compound & symmetry & system & method & remark & result \\
\hline
alpha-quartz germanium(IV) oxide & P3$_{1}$21, trigonal & $\mathrm{Ag_{i}}$ defect, in the lowest-lying minimum on its diffusion path & HSE06 & not checked against measurements & minimum principal component of the elastic dipole tensor, charge state +1, Fermi level at the valence band maximum (positive for expansion) 1.1 eV; intermediate principal component of the defect elastic dipole in charge state +1, Fermi energy at the valence-band maximum, positive for a defect that expands the host 2.6 eV; highest principal component of the elastic dipole tensor, P$_{max}$ (charge state +1, Fermi level at the valence band maximum, positive for expansion of the host) 7.2 eV \\
4H-carborundum & - & B atom occupying a C lattice site complexed with a vanadium atom occupying a Si lattice site, lowest-energy configuration for each charge state & r2SCAN & the pair may not be bound; not checked against measurements & minimum principal component of the elastic dipole tensor, charge state -2, Fermi level at the valence band maximum (positive for expansion) 12.8 eV; intermediate principal component of the defect elastic dipole in charge state -2, Fermi energy at the valence-band maximum, positive for a defect that expands the host 16.1 eV; highest principal component of the elastic dipole tensor, P$_{max}$ (charge state -2, Fermi level at the valence band maximum, positive for expansion of the host) 16.1 eV \\
cubic yttrium sesquioxide & - & $\mathrm{F_{O}}$–$\mathrm{Hf_{Y}}$ complex, lowest-energy configuration for each charge state & HSE06 & not checked against measurements & minimum principal component of the elastic dipole tensor for q = 0 (positive = expansive) -4.4 eV; intermediate principal elastic dipole component, charge 0 (sign convention: positive = expansive) -1.3 eV; elastic dipole tensor, max. principal value (q = 0, > 0 for expansion) -0.6 eV \\
rutile tin(IV) oxide & - & $\mathrm{Ta_{Sn}}$–$\mathrm{V_{Sn}}$ complex, lowest-energy configuration for each charge state & HSE06 & not checked against measurements & minimum principal component of the elastic dipole tensor, charge state -3, Fermi level at the valence band maximum (positive for expansion) 5.8 eV; intermediate principal component of the defect elastic dipole in charge state -3, Fermi energy at the valence-band maximum, positive for a defect that expands the host 10.7 eV; highest principal component of the elastic dipole tensor, P$_{max}$ (charge state -3, Fermi level at the valence band maximum, positive for expansion of the host) 11.7 eV \\
diamond (carbon) & - & $\mathrm{Be_{C}}$–$\mathrm{O_{C}}$ complex, lowest-energy configuration for each charge state & r2SCAN & - & minimum principal component of the elastic dipole tensor, charge state -1, Fermi level at the valence band maximum (positive for expansion) 6.0 eV; intermediate principal component of the defect elastic dipole in charge state -1, Fermi energy at the valence-band maximum, positive for a defect that expands the host 9.4 eV; highest principal component of the elastic dipole tensor, P$_{max}$ (charge state -1, Fermi level at the valence band maximum, positive for expansion of the host) 32.4 eV \\
CuAu-I ordered InGaAs$_{2}$ & P-4m2, tetragonal & $\mathrm{Fe_{Ga}}$ defect, chemically ordered alloy, most stable configuration at every charge state & DD-r²SCAN & not checked against measurements & minimum principal component of the elastic dipole tensor, charge state -1, Fermi level at the valence band maximum (positive for expansion) -0.5 eV; intermediate principal component of the defect elastic dipole in charge state -1, Fermi energy at the valence-band maximum, positive for a defect that expands the host -0.5 eV; highest principal component of the elastic dipole tensor, P$_{max}$ (charge state -1, Fermi level at the valence band maximum, positive for expansion of the host) 0.3 eV \\
α-quartz silicon(IV) oxide & P3$_{2}$21, trigonal & $\mathrm{B_{Si}}$–$\mathrm{Sn_{Si}}$ complex, lowest-energy configuration for each charge state & r2SCAN & not checked against measurements & minimum principal component of the elastic dipole tensor, charge state -1, Fermi level at the valence band maximum (positive for expansion) -4.3 eV; intermediate principal component of the defect elastic dipole in charge state -1, Fermi energy at the valence-band maximum, positive for a defect that expands the host -0.5 eV; highest principal component of the elastic dipole tensor, P$_{max}$ (charge state -1, Fermi level at the valence band maximum, positive for expansion of the host) 4.4 eV \\
gallium mononitride & - & $\mathrm{Sn_{Ga}}$–$\mathrm{V_{Ga}}$ complex, lowest-energy configuration for each charge state & HSE06 & not checked against measurements & minimum principal component of the elastic dipole tensor for q = 0 (positive = expansive) 8.3 eV; intermediate principal elastic dipole component, charge 0 (sign convention: positive = expansive) 10.9 eV; elastic dipole tensor, max. principal value (q = 0, > 0 for expansion) 12.6 eV \\